DFT results

amorphous Al0.7Hf0.3O1.2N0.3 on monolayer MoS2; r²SCAN (remark: a learned potential made the glass; this method failed its lab check); insulator density: 5.362 g/cm^3; optical permittivity of the dielectric: 3.571
a-Ba0.7Sr0.3O/4H-SiC gate stack; r²SCAN (remark: a learned potential made the glass); insulator density: 5.212 g/cm^3; optical permittivity of the dielectric: 3.767
a-Al0.9Er0.1O1.5/InAlAs2 gate stack; r²SCAN (remark: a learned potential made the glass; this method failed its lab check); insulator density: 3.736 g/cm^3; optical permittivity of the dielectric: 2.818
a-Ti0.7Hf0.3O1.71N0.19/4H-SiC gate stack; r²SCAN (remark: a learned potential made the glass); insulator density: 5.169 g/cm^3; optical permittivity of the dielectric: 4.882